The ledge along [1-10] on the (110)-oriented surface of cubic nickel monoaluminide (NiAl) in Pm-3m, cubic (unreconstructed single-layer step, vicinal (5 5 -1) surface, terrace width 14.3 Å, most stable edge termination in PBEsol at mid-range chemical potentials, lowest-coordinated atom 7-fold Al, excess of 0.5 Al atoms per period relative to bulk plus terraces) was studied in LDA on rescaled PBEsol geometries (remark: such dipoles came out smaller than the few measured ones), where its step-edge dipole p_step per unit cell along the step (positive if the work function drops) equals 0.224 D. Within r2SCAN+rVV10, m-ZrO2 (P21/c) with Ge on 12.5% of cation sites, dopants filling adjacent cation planes in turn normal to the polar-phase b axis (relaxed lattice, Zr28Ge4O64 simulation cell) (remark: the monoclinic phase is strongly distorted) is found to have a Q_Bader(Ge), mean of 2.52 e, a Q_Bader(Zr), mean of 2.69 e and a Q_Bader(O), mean of -1.33 e. the bcc Mo Σ9(114)[1-10] symmetric tilt grain boundary containing interstitial O (GB coverage of one O atom per 0.21 nm², uniaxial strain along the GB normal at 0 K with no lateral strain, 36-site bicrystal supercell, shortest dimension 4.5 Å, 14 Å between GBs, zero strain at the solute-free bicrystal length, positive in tension) was studied in PBEsol, where its tensile stress at 12% strain equals 22.4 GPa. Within ωB97X-D3(BJ), the gas-phase abstraction SiH4 + H → SiH3 + H2 is found to have a 298 K reaction entropy at 1 bar of 28.4 J/(mol K) and a ΣZPE(products) − ΣZPE(reactants) of 0.0 kJ/mol.